DFT results

amorphous SiO$_2$ with a surface OH density of 4.1 nm⁻², band of the antisymmetric C-H stretch of CH2 bonded to C and N (the higher in wavenumber of 2 such; one mode per cell) at the reacting site before the step O-H* + (O)2Hf(NEtMe)2* → (O)3Hf(NEtMe)* + HNEtMe (earlier: Hf(NEtMe)4 binds at O-H and loses NEtMe as HNEtMe, then the grafted group loses NEtMe as HNEtMe to another O-H), 1.5 nm² cell by r2SCAN+rVV10 (remark: one small patch, and a learned potential made the glass) => mean length of the stretching bonds 1.097 Å, Cartesian force constant between the bond's two atoms (along the bond) 28.6 eV/Å²